DFT results

CePm2Sm3N6 [C2/m] was studied in HSE06 (remark: 4f levels left out), where its calculated band gap equals 0.00 eV.
monoclinic Ba20PtRu11O48 [Pm] was studied in HSE06, where its calculated band gap equals 1.83 eV.
yavapaiite-type SrGe(PO4)2 [C2/m] was studied in GW (G₀W₀@r2SCAN), where its calculated band gap equals 7.97 eV.
(NH4)2PuCl6 [Fm-3m] was studied in HSE06, where its calculated band gap equals 3.05 eV.
Cr3Ti(PO4)6 [P1] was studied in r2SCAN+U, where its calculated band gap equals 0.19 eV.
C12H13ClN2OS [P-1] was studied in HSE06, where its calculated band gap equals 4.21 eV.
Within r2SCAN, tetragonal BaPdSn2Si [I4mm] is found to have a calculated band gap of 0.00 eV.
Ba4Sm2Cu2O9 [P-4n2] was studied in r2SCAN (remark: 4f levels left out), where its calculated band gap equals 1.34 eV.
C16H16N2O3 [P-1] was studied in r2SCAN+rVV10, where its calculated band gap equals 2.68 eV.
orthorhombic K4TlPu3O12 [Fmmm] was studied in HSE06, where its calculated band gap equals 1.42 eV.
monoclinic Ba2Mg2As2O [C2/m] was studied in HSE06, where its calculated band gap equals 1.89 eV.
tetragonal LaMnSi [P4/nmm] was studied in r2SCAN, where its calculated band gap equals 0.00 eV.
Within HSE06, CaLaAuTe3 [P21/m] is found to have a calculated band gap of 0.88 eV.
Within HSE06, monoclinic K3Cr2VTe6 [C2/m] is found to have a calculated band gap of 0.56 eV.
Within HSE06, tetragonal SrNi2Bi2 [I4/mmm] is found to have a calculated band gap of 0.00 eV.
Within r2SCAN, hexagonal Y3PtGa3Ge2 [P-62m] is found to have a calculated band gap of 0.00 eV.